With r²SCAN, we obtain for Ge on W's site in WO3 in P21/c a Bader charge of the Ge atom (defect charge +3) of 2.58 e, a Bader charge of the Ge atom (defect charge +2) of 2.60 e and a Bader charge of the Ge atom (defect charge -2) of 2.64 e.

With B3LYP-D4/C-PCM with no outer waters, we obtain for [Sn(OH)(H₂O)₃]⁺(aq) (distorted seesaw, singlet) a highest harmonic wavenumber of 3821 cm-1.

Calculations on gaseous Al(CH3)2Cl with ωB97X-D3(BJ) yield a dipole moment of 2.18 D.

With optB88-vdW//r2SCAN+rVV10, we obtain for RuO4 adsorbed on amorphous SiO2 with 4.1 Si-CH3 per nm² (1.45 nm² cell) (remark: not checked against measurements; a lower, reacted state exists; one patch of a glass that a learned potential made; the slab may have a lower form) a molecular adsorption energy (negative if bound) of -0.65 eV.

Calculations on oxygen interstitial in a-Ga₂O₃ (site that at defect charge 0 hosts a peroxo group, with two O–Ga bonds of 1.88 and 2.08 Å from one O and two of 1.88 and 2.01 Å from the other) with r²SCAN (remark: a learned potential made the glass; not checked against measurements, and a related check on crystals missed; a single hole may be bound too weakly; one site in one model; a lower form of another sort isn't counted) yield a transition level below conduction band (0/-1) of 1.40 eV, a transition level below conduction band (-1/-2) of 2.01 eV, a transition level above valence band (0/-1) of 1.11 eV and a transition level above valence band (-1/-2) of 0.51 eV.

With HSE, we obtain for substitutional P on the Si site next to the N vacancy (P_Si–V_N) in β-silicon nitride in #176 (charge +1, spin 1/2, on the N site with 3 Si at a mean 1.74 Å, about C1 symmetry, nucleus: Si with 4 N at 1.73 Å, 5.89 Å from the atom with the most spin) (remark: this charge is never the stable one; the isotropic part lacks core polarization) a principal ²⁹Si hyperfine value (smallest in size) of -14.6 MHz, a principal ²⁹Si hyperfine value (middle in size) of -14.6 MHz and a principal ²⁹Si hyperfine value (largest in size) of -19.3 MHz.

Calculations on a Zn atom (bonded to 4 O; 3.52 Å from the defect) at interstitial H (charge -1; as H on metal; nearest metals Zn at 1.9 Å, In at 1.9 Å, Ga at 2.6 Å, In at 2.8 Å and Zn at 2.8 Å) in amorphous multicomponent oxide with In, Ga and Zn cations in a mole ratio of 1:3:2 with HSE06 on r2SCAN geometries (remark: such values missed their lab check; a learned potential made the glass; usually not the lowest form at this charge; includes a lasting rearrangement of the glass) yield a quadrupole coupling C_Q of ⁶⁷Zn of 18.0 MHz.

With HSE06-D3(BJ)//r2SCAN+rVV10, we obtain for the reaction BH2* → BH* + H* (decomposition of an adsorbed fragment; the group's H moves to a surface C atom that is two bonds from its site) at two neighbouring atoms of a step's edge (C-BH2 and bare C) on 4H-polytype SiC, (0001) surface with bilayer steps, remaining dangling bonds terminated by H (2.62 nm² surface cell) (remark: r2SCAN+rVV10 missed its lab check on barriers; other bonds change too) a reverse barrier of 1.51 eV.